Simulation summary

amorphous InZnO_x (In/Zn = 1/3), In atom (with a share of the trapped electrons; neighbours O at 2.17, 2.18, 2.18 and 2.28 Å; nearest metal Zn at 2.86 Å; 1.93 Å from the defect) at an O vacancy (charge 0; the missing O was bonded to 2 In and 2 Zn; nearest metals Zn at 1.6 Å, Zn at 1.8 Å, In at 1.9 Å, In at 2.8 Å and Zn at 2.9 Å)
functional: HSE06 on r2SCAN geometries
remark: such values missed their lab check, which had only other elements; a learned potential made the glass
¹¹⁵In quadrupole coupling C_Q (eQV_zz/h): -117 MHz
quadrupolar asymmetry: 0.84

Cu native-oxide surrogate, Cu2O(100) with 5.6 bridging OH per square nanometer, reaction Ru(tmm)(CO)3 → Ru(tmm)(CO)2* + CO (Ru(tmm)(CO)3 = tricarbonyl(trimethylenemethane)ruthenium) at a full inhibitor layer of acetylacetone (enol) (bound by Hacac + OH* → C5H7O2* + H2O; 2.8 per nm²), less one molecule per cell,, in-plane cell area 1.43 nm²
functional: rev-vdW-DF2//r2SCAN+rVV10
remark: not checked against measurements; from a constrained structure, not a true saddle
transition-state level, with the zero of energy at the separated reactants: 1.34 eV
Ea from the adsorbed state: 1.85 eV
TS energy on the inhibited surface relative to that on the uninhibited surface, each at its best site: 0.42 eV

Ru(0001)-p(2×2)-O (θ = 1/4, hcp sites), F atom (bonded to Hf; one of 2 alike) of intact adsorbed HfF4, adsorbate coverage of 0.99 per nm²
functional: RPBE ΔSCF on r2SCAN+rVV10 geometries
remark: not checked against measurements
F 1s CLS vs. Hf-bonded F in gas-phase HfF4 (WF of the adsorbate-free surface added): -3.16 eV

HF2⁻-induced rupture of the Ge–O linkage of Ge(OH)3-OH in aqueous medium, with 3 extra explicit water molecules and 1 M etchant, via an associative route
functional: LC-ωPBE-D3(BJ)/SMD//B3LYP-D4
remark: this method missed its lab check
relative free energy of the product complex (PC) at 25 °C, with the sum of the isolated reactants set to zero: -2.8 kJ mol⁻¹

TiHN adsorbed on the N/Ti-terminated TiN(100) surface
functional: RPBE//rev-vdW-DF2
remark: the same calculation in rev-vdW-DF2 missed its lab check
E_form (ref. Ti(s), NH3(g), H2(g)): 0.80 eV

Cl-covered Ge(110), reaction H2(g) + Cl* → H* + HCl(g) (exchange with a surface group; the two bonds swap partners) at a surface Ge atom, 1.36 nm² cell
functional: r2SCAN+rVV10
remark: includes the strain of a crowded layer
bond distance of the new H-Ge bond in the product state: 1.52 Å

additional silicon atom in the amorphous Ti35Al15N50 matrix, optimized from starting points in the largest free-volume pockets, avg. over sites
functional: r2SCAN
remark: not checked against measurements; a learned potential made the glass
solution energy referenced to bulk Si: 0.75 eV

bare, unpassivated (001) surface of the C54 polymorph of TiSi2, C atom (bonded to H and 2 C; one of 4 alike) of intact adsorbed benzotriazole, adsorbate coverage of 0.64 per nm²
functional: r2SCAN ΔSCF on r2SCAN+rVV10 geometries
remark: not checked against measurements; the thin slab distorts; the surface is metastable, as it has a lower form
core-level C 1s binding-energy shift (relative to C bonded to H and 2 C in gaseous benzotriazole, 1.38 and 1.41 Å from its heavy neighbours, after adding the adsorbate-free surface's work function): -1.88 eV
initial-state part of the C 1s shift (relative to C bonded to H and 2 C in gaseous benzotriazole, 1.38 and 1.41 Å from its heavy neighbours, after adding the adsorbate-free surface's work function): 0.19 eV
final-state (screening) part of the C 1s shift (relative to C bonded to H and 2 C in gaseous benzotriazole, 1.38 and 1.41 Å from its heavy neighbours, after adding the adsorbate-free surface's work function): -2.07 eV

Ru_6/ML-MoSe2 (ML = monolayer), lowest-lying isomer found, unreacted with the support
functional: r2SCAN+rVV10
remark: this method missed its lab check; rests on an intact structure that is metastable against reacting with the surface; the program warned about an electronic state; its magnetic state differs between methods
energy to split into supported clusters of 4 and 2 atoms: 3.66 eV

CH3CH2OH on Cl/Rh(111) at an Cl precoverage of 6.0 atoms/nm², slab cell with a surface area of 1.01 nm²
functional: rev-vdW-DF2
smallest bond length between O of the adsorbate and Rh of the surface: 2.20 Å
d(C–H) in the adsorbate: 1.10 Å
intramolecular C–C bond length of the adsorbed species: 1.51 Å
d(C–O) in the adsorbate: 1.46 Å
d(O–H) in the adsorbate: 0.98 Å

amorphous HfO2 on amorphous InGaZn4O7, O atom (bonded to 1 Zn at 1.95 Å and 2 Hf at 2.05 to 2.16 Å; 4.1 Å from the defect's centre; at the interface) at an O vacancy with added 2 H (charge +4; 1.2 Å into the amorphous InGaZn4O7 from the interface) in a stack
functional: PBEsol ΔSCF on HSE06 geometries
remark: atoms' shifts narrowly missed their lab check; one small model of the interface; includes a wider rearrangement of the stack; the passivant doesn't stay bonded at the defect
O 1s core-level shift relative to the same atom in the defect-free structure: 0.49 eV
initial-state term of ΔEB(O 1s) relative to the same atom in the defect-free model: 0.47 eV
screening part of the defect-induced O 1s core-level shift (same atom, with vs. without the defect): 0.02 eV

MFM capacitor at 0 V (ferroelectric: Pca21 ZrO2 (111), both electrodes: Mo (111)), 6 cation planes thick, bcc Mo strained to fit the film, abrupt single-domain model, polarization counted from cubic fluorite, at the interface that the polarization points toward
functional: r2SCAN+rVV10
remark: not checked against measurements; the electrode is strained by up to 6.8%
d(outermost film cations–first electrode plane): 2.65 Å
interface-plane rumpling on the electrode side: 0.11 Å
net charge of the nearer electrode half by Bader partitioning, normalised to interface area: -0.06 e/nm²
mean Bader charge on the outermost oxygen atoms of the film: -1.32 e
maximum height of the film's O atoms above its outermost cation plane: 0.82 Å